DFT results

reconstructed (101) surface of α-cristobalite SiO2 with NH2, with 2.5 HCl per nm² adsorbed, 1.63 nm^2 surface supercell; HSE06//r²SCAN+rVV10 (remark: the surface is metastable, as it has a lower form); vacuum-referenced VBM of the slab's upper half: -6.95 eV; local LUMO energy in the slab's upper half (vacuum level as zero): -1.12 eV
fluorinated MgO(111), with 13.1 bridging F per nm², after adsorbing 1.1 HF per nm², 0.92 nm² cell; HSE06//r²SCAN+rVV10; vacuum-referenced VBM of the slab's upper half: -9.77 eV; local LUMO energy in the slab's upper half (vacuum level as zero): -2.60 eV
initially bare α-Al2O3(0001), after replacing 2.9 O per nm² by S, 1.37 nm^2 surface supercell; r²SCAN+rVV10 (remark: a rebuilt layer, which a real surface needn't reach); vacuum-referenced VBM of the slab's upper half: -6.46 eV; local LUMO energy in the slab's upper half (vacuum level as zero): -3.37 eV
HCl-adsorbed Ge(100) (θ = 0.8 HCl/nm², clean starting surface: p(2×2), buckled dimers), 1.28 nm^2 surface supercell; r²SCAN+rVV10 (remark: this method missed its lab check on level shifts); vacuum-referenced VBM of the slab's upper half: -5.24 eV; local LUMO energy in the slab's upper half (vacuum level as zero): -4.77 eV
(001) face of fluorinated anatase TiO2 with terminal F at 4.7 nm⁻² and a HF coverage of 3.1 nm⁻², 1.28 nm^2 surface supercell; HSE06//r²SCAN+rVV10 (remark: a rebuilt layer, which a real surface needn't reach); vacuum-referenced VBM of the slab's upper half: -8.95 eV; local LUMO energy in the slab's upper half (vacuum level as zero): -5.09 eV
AlN(0001), with NH2 on three in four of the top Al atoms and NH3 on the rest, after adsorbing 2.0 HCl per nm², 1.00 nm² cell; HSE06//r²SCAN+rVV10 (remark: a rebuilt layer, which a real surface needn't reach; the polar slab has an unscreened field); vacuum-referenced VBM of the slab's upper half: -6.32 eV; local LUMO energy in the slab's upper half (vacuum level as zero): -1.25 eV
tetragonal SrTiO3(001) (TiO2 termination), clean at the outset, carrying 7.4 adsorbed HCl per nm², 1.21 nm^2 surface supercell; HSE06//r²SCAN+rVV10 (remark: a rebuilt layer, which a real surface needn't reach); vacuum-referenced VBM of the slab's upper half: -7.87 eV; local LUMO energy in the slab's upper half (vacuum level as zero): -4.43 eV
initially bare amorphous HfO2 surface at an adsorbed HCl coverage of 7.5 nm⁻², 1.20 nm^2 surface supercell; r²SCAN+rVV10 (remark: a rebuilt layer, which a real surface needn't reach; one patch of a glass that a learned potential made); vacuum-referenced VBM of the slab's upper half: -8.20 eV; local LUMO energy in the slab's upper half (vacuum level as zero): -3.83 eV